the Rh(acac)(CO)<sub>2</sub>/H<sub>2</sub>O<sub>2</sub> thermal ALD process for Rh on Rh(111) (doses: 10 Pa for 2 s then 100 Pa for 10 s, with 5 s purges, acac: acetylacetonate) was studied in a mean-field microkinetic model on rev-vdW-DF2 (worse than guessing on published processes) (remark: this model missed its lab check; the model has no sink for the precursor's carbon, so any that stays limits growth; saturation is unsure, as dense layers rebuild the surface; unlimited, CVD-like growth from an endless supply of gas, with solid C favoured), where its net Rh growth per cycle (300 °C) equals 6.5 atoms/nm² and its net Rh growth per cycle (400 °C) equals 52 atoms/nm².